Simulation summary

Compound & Space group & Functional & Remark & Energy of mixing from Sn5CdSe6 and Sn5CdTe6 in the C2/m structure [meV/atom] \\
\hline
Sn5CdTe5Se & Cm & PET-MAD-S 1.6 (machine-learned potential) & doubtful: the cells may differ in a second way, such as a distortion that only some of them made, so their differences needn't come from the stated change & 1.628 \\
CdSn5Te3Se3 & P1, no. 1 & BEEF-vdW & doubtful: it includes the strain energy of another functional's geometry & -0.911 \\